Calculated properties

Compound & Functional & Remark & Maximum zone-center phonon frequency (no LO-TO splitting) [cm-1] \\
\hline
Cr3Si-type Nb$_3$Pt & DFT (LDA) & without LO-TO splitting & 290 \\